First-principles data

[PBEsol] IrTi (Cmmm): bulk modulus = 246 GPa
[SevenNet-0 (machine-learned potential)] SnHf₂N MAX phase (P6₃/mmc): bulk modulus = 141 GPa
[PBEsol] SnZrBa₄O₈ (Cmmm): bulk modulus = 115 GPa
[PBEsol] Al₃In₂IrSc₃ (P6̄2m): bulk modulus = 94 GPa
[PBEsol] La₂CaO₄ (Fd3̄m): bulk modulus = 96 GPa
[SevenNet-0+D3(BJ) (machine-learned potential)] CdBaSe₂O₆ (R3̄): bulk modulus = 57 GPa
[PET-MAD-S 1.6+D3(BJ) (machine-learned potential)] LaHF₂ (R3m) (remark: doubtful: it relaxed to a cell whose proportions differ from the given one's by over 8%): bulk modulus = 58 GPa
[PET-MAD-S 1.6 (machine-learned potential)] Sn₂GeSi (Fmm2): bulk modulus = 51 GPa
[r²SCAN+D3(BJ)] Y₅LaCl₆ (Cm): bulk modulus = 24 GPa
[HSE06] WSr₂CO₆ (P1̄): bulk modulus = 140 GPa
[rev-vdW-DF2] Bi₂Te₂SeS (P1̄): bulk modulus = 25 GPa
[PBEsol] Sr₂AsCl (R3̄m): bulk modulus = 31 GPa
[MACE-MPA-0 (machine-learned potential)] HfMg₆O₈ (Fm3̄m): bulk modulus = 125 GPa
[SevenNet-l3i5 (machine-learned potential)] ZnCdSi₂P₄ (I4̄): bulk modulus = 76 GPa
[SevenNet-l3i5 (machine-learned potential)] ZrHf₂Ba₃O₉ (Cmmm): bulk modulus = 155 GPa
[PET-OMat-S (machine-learned potential)] Mg₄Rb₂KCsAs₄ (I4mm): bulk modulus = 21 GPa